Compound  Symmetry  Functional  Result
CuLiS$_{3}$Zr  #11  r²SCAN  electron density of states mass 0.66 m_e; effective density of conduction states at 300 K 1.3e+19 per cm³; distance to the next conduction band 0.51 eV; hole mass 0.86 m_e; hole density of states mass 1.3 m_e; effective density of valence states at 300 K 3.7e+19 per cm³
Pb6B10O21  P-1  r²SCAN  electron density of states mass 2.3 m_e; effective density of conduction states at 300 K 8.9e+19 per cm³; distance to the next conduction band 0.52 eV; hole mass 1.6 m_e; hole density of states mass 2.1 m_e; effective density of valence states at 300 K 7.7e+19 per cm³
C$_{4}$H$_{2}$CoN$_{2}$O$_{5}$S  #4  r2SCAN+rVV10  electron density of states mass 16 m_e; effective density of conduction states at 300 K 1.6e+21 per cm³; distance to the next conduction band of its spin 0.03 eV; hole density of states mass 20 m_e; effective density of valence states at 300 K 2.2e+21 per cm³; distance to the next valence band of its spin 0.03 eV
AsNa$_{3}$S$_{4}$  #114  r²SCAN  electron density of states mass 0.64 m_e; effective density of conduction states at 300 K 1.3e+19 per cm³; distance to the next conduction band 0.89 eV; hole mass 1.5 m_e; hole density of states mass 2.3 m_e; effective density of valence states at 300 K 8.7e+19 per cm³